Simulation summary

formula; case; theory; remark; energy of the adsorbed products relative to the separated reactants [eV]
amorphous HfO₂ surface with an OH density of 6.7 nm⁻²; "reaction HfCl4 → HfCl3* + Cl* at a full inhibitor layer of HCOOH (bound by HCOOH + OH* → CHO2* + H2O; 6.7 per nm²), slab cell with a surface area of 1.19 nm²"; HSE06-D3(BJ)//r2SCAN+rVV10; "not checked against measurements; one patch of a glass that a learned potential made; other bonds change too"; -0.03